Computed values

Calculations on a Zr_Ta center (site 2 of 2) in ordered Ta0.5Nb0.5P (C2) (1 in 9) with PBEsol yield a calculated HOMO-LUMO gap of 0.000 eV.

Calculations on a neutral Tl_Ba center in Ba2TlNbO6 (R-3) (30-atom cell) with DD-r2SCANH yield a calculated HOMO-LUMO gap of 1.301 eV, a net μ_spin per cell of 1 μB and a maximum local spin moment of 0.319 μB.